crystal  symmetry  method  result
Zn₃Ir₂Sr₄  #12  DFT (r2SCAN)  average Sr Bader charge 1.11 e; average Ir Bader charge -1.65 e; average Zn Bader charge -0.38 e
OsY₆I₁₀  #2  r2SCAN+rVV10 shifted to the HSE06 gap  theoretical optical absorption onset relative to Eg 0.06 eV; direct absorption edge (α = 10 μm⁻¹) 0.89 eV; α_dir(589 nm) 5.9 per μm; theoretical maximum power conversion efficiency of a 0.5 μm thick solar cell from direct absorption 14.9 %
aluminium sulphide (Al₂S₃)  #36  r2SCAN+rVV10  conduction-band mass along the layers 0.52 mₑ; density of states effective mass for electrons 0.93 mₑ; conduction band effective density of states Nc at 300 K 2.3e+19 cm^-3; energy separation to the next conduction band 1.07 eV; hole effective mass 1.4 mₑ; in-plane hole effective mass 3.0 mₑ
Hf4NiCuAs2  Pm  DFT (r2SCAN)  ⟨V_Bader⟩(Hf) 14.9 Å^3; ⟨V_Bader⟩(Ni) 17.6 Å^3; ⟨V_Bader⟩(Cu) 17.7 Å^3; ⟨V_Bader⟩(As) 21.4 Å^3
HgLi₄As₂  #166  DFT (r2SCAN)  E_f -0.63 eV per atom
Sr₃Ge₂N₂  #11  DFT (r2SCAN)  elastic constant C46 -3.9 GPa
V₄SiAs₂  #140  DFT (r2SCAN)  electric field gradient Vzz at V 2.39 ×10²¹ V/m²; electric field gradient asymmetry η at the vanadium nucleus 0.24; V quadrupolar coupling constant CQ (absolute value) 3.00 MHz; highest zero-field quadrupole resonance frequency of the V nuclei 0.639 MHz; electric field gradient Vzz at Si 2.19 ×10²¹ V/m²; electric field gradient asymmetry η at the silicon nucleus 0.00
K₂Cd(SeCN)₄·2H₂O  #15  hybrid DFT (HSE06)  theoretical VBM–CBM gap 4.00 eV
ZrAgKSe₃  #63  r2SCAN+rVV10  ⟨V_Bader⟩(K) 20.7 Å^3; ⟨V_Bader⟩(Ag) 19.7 Å^3; ⟨V_Bader⟩(Zr) 13.8 Å^3; ⟨V_Bader⟩(Se) 31.9 Å^3
PtNi₃O  #221  DFT (r2SCAN)  O quadrupolar coupling constant CQ (absolute value) 0.064 MHz; highest zero-field quadrupole resonance frequency of the O nuclei 0.019 MHz
In₆MnCl₈  #148  r2SCAN+U+rVV10  energy above the convex hull 28 meV atom⁻¹; volumetric mass density 3.96 g/cc
manganese tetraphosphide (MnP₄)  #9  r2SCAN shifted to the HSE06 gap  static refractive index n(0) 3.68; clamped-ion dielectric permittivity ε(∞) 13.6; refractive index n (λ = 589 nm) 4.31; optical anisotropy Δn in the long-wavelength limit 0.112; birefringence Δn at 589 nm 0.373; direct absorption edge (α = 1 μm⁻¹) 1.95 eV